Computed values

Ba4Nb3O10 (I4/mmm)
functional: r2SCAN
electron phonon coupling lambda: 0.23
three lowest branches share of lambda: 6 %
superconducting temperature: 0.00 K
superconducting temperature anisotropic: 0.00 K
Sommerfeld coefficient with phonon enhancement: 12 mJ/(K² mol of formula units)
states of both spins at Fermi level: 0.25 per eV per atom

LiRh2Si2 (P4/mbm)
functional: r2SCAN
electron phonon coupling lambda: 0.38
three lowest branches share of lambda: 48 %
superconducting temperature: 0.15 K
superconducting temperature anisotropic: 0.33 K
superconducting temperature by McMillan's formula: 0.20 K
superconducting temperature by Allen and Dynes formula: 0.20 K

InSb2Te4 (R-3m)
functional: r2SCAN
electron phonon coupling lambda: 1.33
three lowest branches share of lambda: 37 %
superconducting temperature: 6.4 K
superconducting temperature anisotropic: 6.5 K
superconducting temperature by McMillan's formula: 6.2 K
superconducting temperature by Allen and Dynes formula: 6.7 K

Ru3W (P6_3/mmc)
functional: r2SCAN
electron phonon coupling lambda: 0.87
three lowest branches share of lambda: 22 %
superconducting temperature: 9.2 K
superconducting temperature anisotropic: 9.7 K
superconducting temperature by McMillan's formula: 9.4 K
superconducting temperature by Allen and Dynes formula: 9.8 K

Ba2CuIr (R3m)
functional: r2SCAN
electron phonon coupling lambda: 0.09
three lowest branches share of lambda: 36 %
superconducting temperature: 0.00 K
superconducting temperature anisotropic: 0.00 K
Sommerfeld coefficient with phonon enhancement: 3.4 mJ/(K² mol of formula units)
states of both spins at Fermi level: 0.33 per eV per atom

Mg2Rh (I4/mmm)
functional: r2SCAN
electron phonon coupling lambda: 0.17
three lowest branches share of lambda: 62 %
superconducting temperature: 0.00 K
superconducting temperature anisotropic: 0.00 K
Sommerfeld coefficient with phonon enhancement: 2.5 mJ/(K² mol of formula units)
states of both spins at Fermi level: 0.30 per eV per atom

AgAu2Mg (I4/mmm)
functional: PBEsol + spin-orbit coupling
electron phonon coupling lambda: 0.26
three lowest branches share of lambda: 47 %
superconducting temperature: 0.00 K
superconducting temperature anisotropic: 0.00 K
Sommerfeld coefficient with phonon enhancement: 3.5 mJ/(K² mol of formula units)
states of both spins at Fermi level: 0.30 per eV per atom

CaPd2Si2 (I4/mmm)
functional: r2SCAN
electron phonon coupling lambda: 0.44
three lowest branches share of lambda: 41 %
superconducting temperature: 0.61 K
superconducting temperature anisotropic: 0.71 K
superconducting temperature by McMillan's formula: 0.75 K
superconducting temperature by Allen and Dynes formula: 0.76 K